When an isolated slab with 6 metal-atom layers built from bulk P42/nmc ZrO$_{2}$ in the (101) orientation (unpassivated, 1 substitutional Nb on Zr and 1 N on O per 45 Å² cell in cation layer 2 from the surface, orientation indexed to a = 3.6 Å, b = 3.6 Å, c = 5.2 Å) is calculated with LDA on r²SCAN+rVV10 geometries (remark: the same calculation in r2SCAN+rVV10 missed its lab check), the segregation energy from the film center, negative if favorable is -0.151 eV per Nb.
We ran r²SCAN+rVV10 with HSE06 band edges on an Ag$_{\mathrm{As}}$ center in monoclinic As$_{2}$Se$_{3}$ (4e site, 3 × Se at avg. 2.42 Å, most favorable growth limit for this defect, Δμ(Ag) = -0.21 eV, Δμ(As) = -0.31 eV vs. the elements) (remark: not checked against measurements) and found that its E$_{form}$ at the VBM (q = +2) is 0.14 eV, its E$_{form}$ at the VBM (q = +1) is 0.67 eV, its E$_{form}$ at the VBM (q = 0) is 1.17 eV, its E$_{form}$ at the VBM (q = -1) is 2.19 eV, its E$_{form}$ at the VBM (q = -2) is 3.40 eV and its formation energy for E$_{F}$ in the middle of the band gap is 1.17 eV.